Calculated properties

Within r2SCAN with HSE06 band edges, As on N's site in InAl7N8 (space group Cm) (an ordered alloy, on the 2a site with 4 Al neighbours at a mean 1.94 Å) (remark: a further charge may be stable; a charge may not be stable) is found to have a highest stable defect charge state of 6 e.
Within HSE06, the point defect Ru(Y) in rhombohedral YOF (remark: a further charge may be stable) is found to have a highest stable defect charge state of 3 e and a q_min (lowest stable charge state) of -3 e.
Within HSE06, the point defect Y(Zn) in ZnO (remark: a further charge may be stable; this method missed its lab check) is found to have a highest stable defect charge state of 1 e and a q_min (lowest stable charge state) of 0.00 e.
Within HSE06, Ti-site vanadium in rutile (TiO2) (remark: a charge may not be stable; this method missed its lab check) is found to have a highest stable defect charge state of 1 e and a q_min (lowest stable charge state) of -3 e.
Within r2SCAN+rVV10 with HSE06 band edges, the point defect Cu(W) in tungstenite (WS2) (space group P6_3/mmc) (remark: this method missed its lab check) is found to have a highest stable defect charge state of 0.00 e.
Within HSE06, the point defect Sb(Mo) in 3R-MoS2 (remark: this method missed its lab check) is found to have a highest stable defect charge state of 0.00 e and a q_min (lowest stable charge state) of -1 e.
Within HSE06, the point defect Ni(i) in AlSb (remark: a lower state may be missing; this method missed its lab check) is found to have a highest stable defect charge state of 1 e.
Within HSE06, the point defect Fe(Al) in α-AlF3 (space group R-3c) (remark: a charge may not be stable; a further charge may be stable; the carriers may be the host's own; this method missed its lab check) is found to have a highest stable defect charge state of 2 e.